{"compound": "luzonite AlGa₃As₄", "space_group": "P-43m", "system": "N in an interstitial position, alloy with ordered site occupancies", "method": "r²SCAN", "remark": "this charge state isn't settled", "closest nitrogen–arsenic distance, charge state +1 [angstrom]": 1.77}